compound	theory	remark	reaction energy (each species adsorbed separately) [eV]
the reaction Rh(CH2CHCH2)3* + O* → Rh(CH2CHCH2)2(CH2CHCH)* + OH* on Rh(111)	optB88-vdW//rev-vdW-DF2	this method puts whole depositions too far uphill	-1.50
bond scission of adsorbed CH3N(CH3)CH2CH2NCH that gives CH3N(CH3)CH2CH2N* and CH* on the Al-terminated (10-11) surface of Ni2Al3	RPBE//rev-vdW-DF2	not checked against measurements	-1.44